Calculated properties

1. TiHf2NbO8 (space group P2), -0.75% uniaxial strain along [010]: GGA-PBEsol maximum distance from O to its first-shell neighbors 2.100 Å, average strain perpendicular to the loading direction 0.338 %
2. ordered Sn0.25Ge0.25Si0.5O2 (space group P1), +1.5% uniaxial strain along [001]: r²SCAN maximum distance from O to its first-shell neighbors 1.955 Å
3. Na2Si2O5 (space group Ccc2), +1% biaxial strain in the (001) plane: r²SCAN maximum distance from O to its first-shell neighbors 1.648 Å, strain perpendicular to the (001) plane -0.623 %
4. YNbO4 (space group P21), at 3 GPa: GGA-PBEsol maximum distance from O to its first-shell neighbors 2.366 Å, volume change -2.156 %
5. TaVMoO8 (space group Cm), at 10 GPa: r²SCAN maximum distance from O to its first-shell neighbors 2.097 Å, volume change -5.435 %
6. alpha-CoSO4, at 4.5 GPa: GGA-PBE maximum distance from O to its first-shell neighbors 1.513 Å, volume change -5.956 %
7. ordered Sn0.5Ge0.25Si0.25O2 (space group Cmm2), -1.5% uniaxial strain along [001]: GGA-PBEsol maximum distance from O to its first-shell neighbors 2.045 Å, average strain perpendicular to the loading direction 0.533 %
8. Sn2OF2 (space group C2/m), -0.5% biaxial strain in the (001) plane: rev-vdW-DF2 maximum distance from O to its first-shell neighbors 2.126 Å, strain perpendicular to the (001) plane 0.388 %
9. TiWO5 (space group Pmn21): r²SCAN maximum distance from O to its first-shell neighbors 1.996 Å
10. CdSnO2 (space group P21/m), at 4 GPa: r²SCAN maximum distance from O to its first-shell neighbors 2.393 Å, volume change -5.858 %
11. BaSr2Sn3O6 (space group C2), -2.4% biaxial strain in the (001) plane: r²SCAN maximum distance from O to its first-shell neighbors 2.547 Å, strain perpendicular to the (001) plane 1.356 %
12. Au2O3 (space group Fdd2), at 4 GPa: GGA-PBEsol maximum distance from O to its first-shell neighbors 2.048 Å, volume change -3.943 %
13. Nb2ZrO6 (space group Immm), -2.25% biaxial strain in the (001) plane: GGA-PBE maximum distance from O to its first-shell neighbors 2.544 Å, strain perpendicular to the (001) plane 2.331 %
14. YScO3 (space group P2/m), -1% biaxial strain in the (001) plane: GGA-PBE maximum distance from O to its first-shell neighbors 2.868 Å, strain perpendicular to the (001) plane 1.156 %
15. VAsO5 (space group Pmn21), -2.25% biaxial strain in the (001) plane: PBE+D3(BJ) maximum distance from O to its first-shell neighbors 2.047 Å, strain perpendicular to the (001) plane 2.148 %
16. Li4InVO6 (space group Cm), -0.5% biaxial strain in the (001) plane: GGA-PBEsol maximum distance from O to its first-shell neighbors 1.964 Å, strain perpendicular to the (001) plane 0.552 %
17. ordered K0.5Rb1.5NiO2 (space group Amm2), -2.4% biaxial strain in the (001) plane: GGA-PBE maximum distance from O to its first-shell neighbors 1.703 Å, strain perpendicular to the (001) plane 1.474 %
18. LiMoP2O8 (space group P21/c), -4.5% uniaxial strain along [100]: GGA-PBE maximum distance from O to its first-shell neighbors 1.595 Å, average strain perpendicular to the loading direction 1.062 %
19. Ta2O5 (space group Pmmn): GGA-PBE maximum distance from O to its first-shell neighbors 2.221 Å
20. NbRuO4 (space group Cmmm), +1% biaxial strain in the (010) plane: r²SCAN maximum distance from O to its first-shell neighbors 2.035 Å, strain perpendicular to the (010) plane -0.460 %
21. monoclinic InGaO3, -1.5% biaxial strain in the (001) plane: GGA-PBEsol maximum distance from O to its first-shell neighbors 1.868 Å, strain perpendicular to the (001) plane 1.131 %
22. TiSi2O6 (space group C2), -1.5% biaxial strain in the (001) plane: GGA-PBE maximum distance from O to its first-shell neighbors 1.816 Å, strain perpendicular to the (001) plane 0.315 %
23. FeNiO2 (space group C2/m), +1% uniaxial strain along [010]: GGA-PBEsol maximum distance from O to its first-shell neighbors 2.117 Å, average strain perpendicular to the loading direction -0.331 %
24. In2PO5 (space group P-1), -1.5% biaxial strain in the (001) plane: GGA-PBEsol maximum distance from O to its first-shell neighbors 2.246 Å, strain perpendicular to the (001) plane 1.169 %
25. Al2O3 (space group Pna21): GGA-PBE maximum distance from O to its first-shell neighbors 2.273 Å
26. ordered Na0.5Li0.5TiO2 (space group C2/m), -2% biaxial strain in the (001) plane: GGA-PBEsol maximum distance from O to its first-shell neighbors 2.254 Å, strain perpendicular to the (001) plane 0.985 %
27. TaNbO5 (space group P21/m), -2.4% uniaxial strain along [010]: GGA-PBE maximum distance from O to its first-shell neighbors 2.193 Å, average strain perpendicular to the loading direction 0.468 %
28. ZrTiO4 (space group Cm), -0.8% uniaxial strain along [010]: GGA-PBEsol maximum distance from O to its first-shell neighbors 2.291 Å, average strain perpendicular to the loading direction 0.223 %
29. SiTeO4 (space group Cmmm), at 5 GPa: GGA-PBE maximum distance from O to its first-shell neighbors 1.871 Å, volume change -2.493 %
30. Li2IrO3 (space group C2/m), +1% uniaxial strain along [001]: GGA-PBEsol maximum distance from O to its first-shell neighbors 2.345 Å, average strain perpendicular to the loading direction -0.247 %
31. As4SeO (space group Pc), at 3 GPa: rev-vdW-DF2 maximum distance from O to its first-shell neighbors 1.733 Å, volume change -6.581 %
32. BPO4 (space group P1), -2% biaxial strain in the (001) plane: GGA-PBEsol maximum distance from O to its first-shell neighbors 1.651 Å, strain perpendicular to the (001) plane 0.541 %